Calculated properties

Formula; System; Functional; Remark; Result
acacH* → acac* + H* on Al/Ru-terminated RuAl(110); Hacac: acetylacetone (enol), acac: acetylacetonate; harmonic transition-state theory on r²SCAN+rVV10//rev-vdW-DF2; "the same calculation in rev-vdW-DF2 missed its lab check on barriers; the slab's lower magnetic state isn't used"; "200 °C forward rate constant, log10(k/s⁻¹) 10.1; 300 °C forward rate constant, log10(k/s⁻¹) 10.6; 400 °C forward rate constant, log10(k/s⁻¹) 11.0; log10 of the reverse rate constant in s⁻¹ at 300 °C, per site at unit coverages 1.1; log10 γ at 300 °C, γ = reaction probability per gas-surface collision 0.0"
AlN (aluminium nitride); Al-site Pt (Pt_Al), charge -1, spin 1, about Cs symmetry, nucleus: Al with 4 N at 1.85 to 1.91 Å, 3.03 Å from the atom with the most spin; PBEsol on HSE06 geometries; the isotropic part lacks core polarization; "a_iso(²⁷Al) -3.27 MHz; ²⁷Al anisotropic hyperfine constant b (A∥ = a + 2b) 0.47 MHz"
reaction SiH(SiH₃)₂-SiH₃ + OH⁻ (Si-Si cleavage, aqueous, Si cluster model); plus 4 explicit H2O, etchant conc. 1 M, proceeding associatively; ωB97M-V/SMD//B3LYP-D4; this method missed its lab check; "Gibbs energy of activation at 25 °C taken as the largest increase from the reactants or any preceding minimum 57.3 kJ/mol; common logarithm of the transition-state theory (TST) rate per bond per second in 1 molar etchant at 25 °C 2.8; decimal logarithm of the second-order Eyring rate coefficient per bond in dm³ mol⁻¹ s⁻¹ at 25 °C and infinite dilution 2.8"
reaction Ni(CH2CHCH2)(Cp)* → Ni(cyclo[CCHCHCHCH])(CH2CHCH2)* + H* on Ni/Si-terminated NiSi(111) precovered with 2.6 H per nm²; slab area 1.16 × 10⁻¹⁴ cm² per cell; r²SCAN+rVV10//rev-vdW-DF2; "the same calculation in rev-vdW-DF2 missed its lab check on clean surfaces' barriers; the layer rearranges into a higher form than its reference, and a lower one may exist"; "activation energy from the adsorbed reactant 0.96 eV; difference in gas-referenced transition-state energy between the covered and clean surfaces (covered − clean) 0.59 eV"
amorphous indium-zinc oxide (2:1 In:Zn); O atom (bonded to 2 In and 2 Zn at 2.00 to 2.19 Å), quenched sample no. 5, free of defects; HSE06 on r²SCAN geometries; "such values missed their lab check; a learned potential made the glass"; ¹⁷O quadrupolar coupling constant C_Q 2.82 MHz
O vacancy near the interface of HfO2/SiO2 on Si(001) (model 2); depth 1.1 Å into a-HfO₂ from the second SiO₂–HfO₂ interface (interface 3), mixed 2 Hf + 1 Si coordination; HSE06 hybrid DFT; "one site in one model; one charge is only metastable; this method missed its lab check"; "thermodynamic charge-state transition energy (+1/0) from the top of the silicon valence band -0.31 eV; EC − Et (+1/0, Si) 1.44 eV; ε(+1/0) − E_VBM, a-HfO₂ 2.51 eV; EC − Et (+1/0, a-HfO₂) 3.04 eV; ε(+1/0) − E_VBM, a-SiO₂ 3.27 eV; EC − Et (+1/0, a-SiO₂) 4.20 eV"
BAs (F-43m) with Te on 3.12% of the As sites (1.1×10²¹ cm⁻³); periodic array of neutral dopants, at the undoped r2SCAN lattice, no spin-orbit coupling; HSE06 on r²SCAN geometries; this method missed its lab check; "calculated bandgap shift of the undoped host with the same number of added electrons and a uniform compensating background -0.030 eV; optical effective mass of the undoped host with the same number of electrons added in a jellium background 0.366 m_0; unscreened plasma frequency of the undoped host with the same number of electrons in a jellium background 2.07 eV"
pristine Ge(001)(2×1); gain peak (mostly the Ge-H stretch of GeH bonded to three Ge) in the infrared difference spectrum (after less before, reacting groups only, field normal to the surface, 20 cm-1 line width) of the step SiH3CH3(g) → SiH2CH3* + H* (at the two atoms of one dimer (bare Ge and bare Ge)), computational cell 2.6 nm² in area; r²SCAN+rVV10; "not checked against measurements; the product may have lower forms"; per-cell gain in infrared absorption intensity, given as that of one equally tall line 22 km/mol
protonolysis reaction Zr(OH)F₃(g) + H₂O(g) → Zr(OH)₂F₂(g) + HF(g); -; transition-state theory with Eckart tunneling on CCSD(T)//ωB97X-D3(BJ); "the same calculation in ωB97M-V missed its lab check on rates; its basis overbinds saddles with such heavy atoms, so the barrier is probably too low"; "decadic logarithm of the reaction rate constant in cm³ per molecule per second at 100 °C in the high-pressure limit -15.1; decadic logarithm of the reaction rate constant in cm³ per molecule per second at 200 °C in the high-pressure limit -14.1; decadic logarithm of the reaction rate constant in cm³ per molecule per second at 300 °C in the high-pressure limit -13.8; decadic logarithm of the reaction rate constant in cm³ per molecule per second at 400 °C in the high-pressure limit -13.5"
reaction Zr(C₂H₅)I₃* + H* → ZrI₃* + C₂H₆* on Al-terminated D023-ZrAl₃(110); -; optB88-vdW//rev-vdW-DF2; the same calculation in rev-vdW-DF2 missed its lab check; activation barrier from reactants adsorbed at infinite separation 0.76 eV
a-InGaZnO (In:Ga:Zn = 1:3:2); "O atom (bonded to 1 In, 1 Ga and 1 Zn; 3.08 Å from the defect) at an O vacancy (charge +2; the missing O was bonded to 2 In and 1 Ga; nearest metals In at 2.2 Å, Ga at 2.8 Å, In at 3.0 Å, Zn at 3.2 Å and Ga at 3.3 Å)"; r2SCAN meta-GGA; "such values missed their lab check; a learned potential made the glass"; "¹⁷O quadrupolar coupling constant C_Q 3.20 MHz; EFG asymmetry parameter η 0.86"
a-InGaZnO (In:Ga:Zn = 3:2:1); "O atom (bonded to 2 In, 1 Ga and 1 Zn; 3.57 Å from the defect) at an O vacancy with two H 2.1 and 4.1 Å away (charge +2; as one H on metal and a hydroxyl; the missing O was bonded to 1 In and 2 Ga; the metals nearest to the vacant site are Ga at 2.4 Å, In at 2.5 Å, Ga at 2.6 Å, In at 3.2 Å and In at 3.3 Å)"; r2SCAN meta-GGA; "such values missed their lab check; a learned potential made the glass"; "¹⁷O quadrupolar coupling constant C_Q 1.27 MHz; EFG asymmetry parameter η 0.60"
otherwise H-passivated (110) surface of Si; band of the bend of SiH bonded to Ge and two Si (2 modes per cell) beside the reacting site before the step BH3(g) → BH2* + H* (at two bonded surface atoms (bare Ge and bare Ge)), computational cell 1.3 nm² in area; GGA-PBEsol; "not checked against measurements; rough, from few k-points"; sum of the two in-plane components of the infrared intensity per cell 510 km/mol
a single W adatom on Mo(110) with Ga in a quarter of its top layer; -; RPBE; "not checked against measurements; the added element's arrangement is assumed"; "Ea for hopping along the fast-diffusion direction 1.522 eV; E_exch, barrier for swapping with a top-layer atom 1.035 eV"
Li and Ta co-doped wurtzite AlN (12.5% and 12.5% of cation sites, respectively); zero stress, single Al₃₆Li₆Ta₆N₄₈ SQS, homogeneous polarization switching via the nonpolar h-BN-like phase; GGA-PBEsol; not checked against measurements; "activation barrier for ferroelectric switching 48.3 meV per formula unit; energy of the polarization-reversed state with respect to the starting state, for a fixed dopant arrangement -36.9 meV per formula unit; half the switched polarization along c 107.8 μC/cm²"
thermal MoSi₂ ALD (Mo(CO)₆ → SiH₃CH₃) on the Si-terminated (101̄1) face of hexagonal-phase MoSi₂; doses: 10 Pa for 2 s then 100 Pa for 10 s, with 5 s purges; a mean-field microkinetic model on r²SCAN+rVV10//rev-vdW-DF2 (worse than guessing on published processes); "this model missed its lab check; the model has no sink for the precursor's carbon, so any that stays limits growth; saturation is unsure, as dense layers rebuild the surface; no growth of MoSi2, with solid SiC favoured; that may be false, as this functional puts deposition too far uphill"; "net Mo GPC at 100 °C 0.00 atoms/nm²; net Si GPC at 100 °C 0.00 atoms/nm²; net Mo GPC at 200 °C 0.00 atoms/nm²; net Si GPC at 200 °C 0.00 atoms/nm²; net Mo GPC at 300 °C 0.00 atoms/nm²; net Si GPC at 300 °C 0.00 atoms/nm²"